Calculated properties

Crystal; Case; Method; Remark; (+2/0) charge transition level above the a-La2O3 VBM [eV]
V_O with added S near the a-La2O3/a-SiO2 interface; depth in a-La2O3 = 0.5 Å, relative to interface 1; DFT-HSE06; "one site in one model; includes a wider rearrangement of the stack; this method missed its lab check"; 1.71